Simulation summary

Rh on Si's site in 4H-SiC in P63mc (4H polytype, charge -1, spin 1, on the hexagonal site of Si, about Cs symmetry, nucleus: C with 4 Si at 1.88 to 1.90 Å, 4.76 Å from the atom with the most spin) was studied in HSE06 (remark: the ground state is unsure), where its principal ¹³C hyperfine value (smallest in size) equals 7.85 MHz, its principal ¹³C hyperfine value (middle in size) equals 7.93 MHz, its principal ¹³C hyperfine value (largest in size) equals 10.8 MHz and its core-polarization part of the isotropic ¹³C hyperfine coupling equals -0.79 MHz.